When the calcium gallium oxide Ca$_{3}$Ga$_{2}$O$_{6}$ (space group I4/mmm, tetragonal) is calculated with TASK, the R(589 nm) is 8.178 %, the n(589 nm) is 1.801, the extinction coefficient k at 589 nm is 0.000, the n(193 nm) is 2.062 and the extinction coefficient k at 193 nm is 0.187.
We ran HSE on Ca2Au4GaGe3 (space group P-4m2) (at 4 GPa) (remark: doubtful: the average over energy may be far from the value at the Fermi level itself, and can even change the other way) and found that its mean density of states in a window of roughly ±0.2 eV centred on E$_{F}$ is 0.300 states/eV per atom.
When YPd intermetallic (space group Cmcm, orthorhombic) is calculated with HSE (remark: doubtful: it includes the strain energy of another functional's geometry), the enthalpy of formation is -1.1 eV atom⁻¹. Experimentally, YPd (phase not stated) has a formation enthalpy of -190 kJ/mol, or -0.984 eV/atom (298 K, high temperature calorimetry).
When As4Se2S3 (space group C2/c) is calculated with HSE06+D3(BJ), the strong-absorption onset (α = 10 μm⁻¹) is 2.231 eV, the R(589 nm) is 32.22 %, the n(589 nm) is 3.615, the n(193 nm) is 2.067 and the extinction coefficient k at 193 nm is 1.824.
We ran r²SCAN+rVV10 on CdGeBr$_{4}$ (space group C2/m, monoclinic) and found that its frequency of the lowest Γ-point optical mode (negative values denote imaginary frequencies) is 24.85 cm-1.
We ran GGA-PBEsol on the lithium scandium lead oxide LiScPb$_{2}$O$_{6}$ (space group R3, rhombohedral) (remark: without LO-TO splitting) and found that its ω$_{max}$(Γ) is 570 cm-1.
When ScTi$_{4}$Tl$_{5}$ intermetallic (space group P4/mmm, tetragonal) is calculated with GGA-PBEsol, the magnetic moment per atom is 0.1 μB/atom.
When TaCu2Al (space group P63/mmc) is calculated with EAM (force field), the mean atomic volume is 15 Å3/atom.
When the indium bismuth sulfide InBiS$_{2}$ (space group C2/m, monoclinic) (pressurized to 3 GPa) is calculated with GGA-PBEsol, the a is 16.80 Å, the b-axis lattice constant is 3.660 Å, the lattice parameter c is 6.295 Å, the density is 6.698 g/cc, the mean nearest-neighbour (NN) spacing is 2.596 Å and the smallest first-neighbour distance of sulfur is 2.556 Å.
We ran r²SCAN on Zn8SeTe7 (space group Pmm2) (+3.6% shear strain between [100] and [001]) and found that its mean nearest-neighbour (NN) spacing is 2.592 Å, its smallest first-neighbour distance of zinc is 2.493 Å and its largest Zn–ligand distance in the first coordination shell is 2.668 Å.
We ran vdW-DF on BaCa$_{2}$Zn$_{2}$Ga$_{2}$ intermetallic (space group R-3m, rhombohedral) and found that its enthalpy of formation is -0.4 eV atom⁻¹.
We ran LDA+U on the calcium magnesium sulfide Ca$_{2}$MgS$_{3}$ (space group P-3m1, trigonal) and found that its m$_{h}$* (harmonic average over directions) is 0.493 m0.
We ran PBEsol+DMFT on the lithium vanadium selenide LiVSe$_{2}$ (space group P-3m1, trigonal) (pressurized to 4 GPa) and found that its highest long-lived on-site d-electron moment in the paramagnetic (PM) phase is 1.850 μB, its max. instantaneous d moment is 2.399 μB and its quasi-particle mass in units of the bare band mass is 3.331.
When ZnAl$_{2}$O$_{4}$ spinel (space group Fd-3m, cubic) (strained +1.5% in shear between [001] and [110]) is calculated with r²SCAN, the effective mass of electrons is 0.37 m0.
When the hafnium platinum nickel silicide Hf$_{3}$Pt$_{2}$NiSi$_{3}$ (space group P3m1, trigonal) is calculated with GGA-PBEsol (remark: doubtful), the m$_{h}$* (harmonic average over directions) is 1.189 m0.
We ran WC on GaBN$_{2}$ (space group P3m1, trigonal) and found that its effective mass of electrons is 0.38 m0.
We ran GGA-PBEsol on the strontium tin titanium oxide SrSn$_{3}$Ti$_{4}$O$_{12}$ (space group Amm2, orthorhombic) and found that its mean atomic volume is 13 Å3/atom.
We ran GGA-PBEsol on the lithium niobium ruthenium germanide LiNbRuGe (space group F-43m, cubic) and found that its enthalpy of formation is -0.5 eV atom⁻¹.
We ran HSE on the iron nickel boride FeNi$_{7}$B$_{4}$ (space group Cmm2, orthorhombic) (strained +4.5% in shear between [001] and [010]) and found that its magnetic moment per atom is 0.4 μB/atom.
We ran GGA-PBEsol on Ni2Pd2SbAs (space group P4mm) and found that its enthalpy of formation is -0.3 eV atom⁻¹.
When Nb$_{2}$VNi intermetallic (space group Ama2, orthorhombic) (uniaxial ε_[010] = +1.6%, ε$_{⊥}$ = 0) is calculated with HSE, the mean density of states in a window of roughly ±0.2 eV centred on E$_{F}$ is 0.702 states/eV per atom, the total energy per atom referenced to zero strain is 3.449 meV/atom and the stress along the uniaxial loading direction (positive for tension) is 4.611 GPa.
We ran GGA-PBEsol on Sc$_{3}$CoRh$_{2}$Pt$_{6}$ intermetallic (space group C2/m, monoclinic) ((001) in-plane biaxial strain of -1.2%) and found that its mean atomic volume is 15 Å3/atom.
We ran GGA-PBEsol on BaPd2In5 (space group Immm) and found that its mean density of states in a window of roughly ±0.2 eV centred on E$_{F}$ is 0.341 states/eV per atom.
We ran PET-MAD-S 1.6 (machine-learned potential) on Y$_{2}$AuMg intermetallic (space group Fm-3m, cubic) and found that its frequency of the lowest Γ-point optical mode (negative values denote imaginary frequencies) is 48.33 cm-1.
We ran GGA-PBEsol on CuCo$_{2}$Al$_{3}$ intermetallic (space group I4/mmm, tetragonal) (remark: without LO-TO splitting) and found that its ω$_{max}$(Γ) is 376 cm-1.
When the strontium lead tungsten oxide SrPbW$_{2}$O$_{8}$ (space group I-4, tetragonal) (cell parameters taken from BaSrW$_{2}$O$_{8}$) is calculated with TPSS, the theoretical E$_{gap}$ is 3.8 eV.
When Hg2MgSTe2 (space group I-4m2) (+1% biaxial strain in the (110) plane, other dimensions held) is calculated with GGA-PBEsol, the total energy per atom referenced to zero strain is 1.699 meV/atom and the average in-plane normal stress (+ tensile, − compressive) is 0.884 GPa.
We ran LAK on GeSe$_{3}$ (space group P2$_{1}$/m, monoclinic) ((001) in-plane biaxial strain of -0.8%) and found that its mean density of states in a window of roughly ±0.2 eV centred on E$_{F}$ is 0.073 states/eV per atom.
We ran GGA-PBEsol on Hf2TiN (space group Cmmm) (on the lattice of Hf2ZrN) and found that its shear sound speed (polycrystalline) is 1.769 km s⁻¹ and its Θ$_{D}$ (elastic) is 229.9 K.
We ran MS-PBEl on ordered Zr$_{0.5}$Ti$_{1.5}$CSe (space group P3m1, trigonal) and found that its mean atomic volume is 14 Å3/atom.
We ran r²SCAN on Na$_{2}$CoF$_{2}$Cl$_{2}$ (space group C2/m, monoclinic) (↑↑↓↓ spin order) and found that its largest on-site spin moment is 2.514 μB and its energy relative to the state initialized with parallel spins is -0.208 meV per Co atom.
We ran r²SCAN on the calcium lutetium scandium oxide Ca$_{2}$Lu$_{3}$ScO$_{8}$ (space group Cm, monoclinic) (remark: doubtful) and found that its m$_{h}$* (harmonic average over directions) is 1.427 m0.